First-principles data

DFT-PBEsol gives orthorhombic MgZn4Se4Te (Imm2) a bulk modulus of 58 GPa.
DFT (r2SCAN) gives tetragonal La5Zn4Al (P4/mmm) a volume of 26.7 Å³/atom.
PET-OMat-S+D3(BJ) (machine-learned potential) predicts that tetragonal KNa2VO4 (I-42m) has a shear modulus (Hill average) of 18.95 GPa, a Young's modulus (Hill average) of 49.78 GPa, an elastic constant C11 of 104.1 GPa, an elastic constant C12 of 23.60 GPa, an elastic constant C13 of 33.01 GPa and an elastic constant C33 of 44.02 GPa.
DFT-PBEsol predicts that tetragonal Rh3CoGa4 (110) (P4/mmm) (4.2 Å thick film) has a density of states within about 0.2 eV of the Fermi level of 0.910 states/eV per atom, a spin polarisation near the Fermi level of -34.04 % and a largest spin moment on one atom of 1.127 μB.
DFT-PBEsol predicts that monoclinic Ag2AlTe3 (Cc) has a lowest optical phonon at the zone centre (negative if imaginary) of 28.73 cm⁻¹.
DFT (r2SCAN) predicts that the (10-10) surface of MgLa3Zn4 (R-3m) (5.8 Å film) has a surface energy of 0.94 J/m2.
DFT (LDA) gives orthorhombic YTaIr2Sb2 (110) (Pmn2_1) (12.0 Å thick film) an electron affinity of 3.63 eV.
hybrid DFT (HSE06) predicts that neutral As on the In site in rhombohedral InGa3P3As (R3m) (cell size N_atoms = 32) has a computed widest gap near the Fermi level of 0.734 eV and a computed gap between filled and empty levels of 0.734 eV.
DFT-PBEsol predicts that trigonal GaAl3AsSb3 (P3m1) has a volume of 27.6 Å³/atom.
DFT (r2SCAN) predicts that the (010) surface of TlHfS2F (P21/m) (7.3 Å film) has a computed band gap of 2.69 eV.
MVS gives monoclinic Sn3Si2 (Cm) a density of states within about 0.4 eV of the Fermi level of 0.046 states/eV per atom.
hybrid DFT (HSE06) gives La substituting for Ba in Ba2Pd3Ga4Sn (C222) (1 in 6) (remark: doubtful: it includes the strain energy of another functional's geometry) a substitution energy of -0.88 eV.
DFT (LDA) predicts that monoclinic GeSi5 (Cc) has a computed widest gap near the Fermi level of 0.463 eV and a computed gap between filled and empty levels of 0.463 eV.
PET-OMat-S (machine-learned potential) gives tetragonal Ti4CoSn (P4/mcc) a formation energy of -0.18 eV/atom.
DFT-PBEsol predicts that orthorhombic Ti3TaMo8 (Immm) has a volume of 15.5 Å³/atom.
DFT-PBEsol predicts that a film with its surfaces parallel to the (11-20) planes of TaMo2C (approximately 8 Å thick, indexed in the unit cell of the ordered structure) has a work function of 4.01 eV.
DFT (LDA) gives a sheet of ZrSSe (Pmn21) (3 layers) a computed smallest direct gap of 0.619 eV.
DFT-PBEsol predicts that tetragonal La2Pd2Ge (101) (P4/mbm) (10.6 Å thick film) has a surface energy of 1.05 J/m2.
DFT-PBEsol predicts that orthorhombic Ni3Al2 (100) (Fdd2) (8.4 Å thick film) has a density of states within about 0.2 eV of the Fermi level of 0.682 states/eV per atom.
mBEEF gives an Ir substitutional on vanadium in orthorhombic CaV2O5 (Pmmn) (substituted fraction x = 1/8) a net spin moment of the cell of 0.001 μB and a largest spin moment on one atom of 1.098 μB.
N12 gives a film with its surfaces parallel to the (101) planes of CaY4Pt5 (t_film ≈ 10 Å, surface ∥ parent {510}_cubic) a work function of 3.37 eV.
hybrid DFT (HSE06) predicts that a S substitutional on Se in hexagonal Hf4AlC2Se (P-6m2) (substituted fraction x = 1/4) has a substitution energy of -0.65 eV.
MACE-MPA-0 (machine-learned potential) predicts that a neutral S-site vacancy (site 1 of 4) in tetragonal Cd6ZnS7 (I-4m2) (28-atom supercell, elemental reference states) has a formation energy of 2.48 eV.
DFT (r2SCAN) predicts that monoclinic HfTiN2 (100) (C2/m) (4.6 Å thick film) has a density of states within about 0.2 eV of the Fermi level of 0.647 states/eV per atom.
hybrid DFT (HSE06) predicts that a neutral Hf vacancy in HfN (P63/mmc) (36-atom cell, N-rich) (remark: doubtful: it includes the strain energy of another functional's geometry) has a formation energy of 0.05 eV.
hybrid DFT (HSE06) gives a neutral B interstitial in Mo5Cr3N8 (Pmm2) (32-atom cell, from the pure elements) (remark: doubtful: it includes the strain energy of another functional's geometry) a formation energy of -1.11 eV.
hybrid DFT (HSE06) gives tetragonal Y3Ge2 (100) (P4/mbm) (7.5 Å thick film) a density of states within about 0.2 eV of the Fermi level of 1.097 states/eV per atom.
DFT-PBEsol gives monoclinic Ni7In3 (C2/m) a formation energy of -0.07 eV/atom.
hybrid DFT (HSE06) predicts that MgB2C2 (Pnnm) has a lattice constant a of 4.608 Å, a lattice constant b of 7.220 Å and a lattice constant c of 2.759 Å.
rMS-RPBEl gives cubic LaNiBi (110) (F-43m) (11.7 Å thick film) an ionization energy of 3.22 eV.
hybrid DFT (HSE06) gives monoclinic silver metaborate (C2/c) a formation energy of -1.61 eV/atom.
r2SCAN+rVV10 predicts that tetragonal Mg4NiCu (P4/mcc) has a formation energy of -0.09 eV/atom.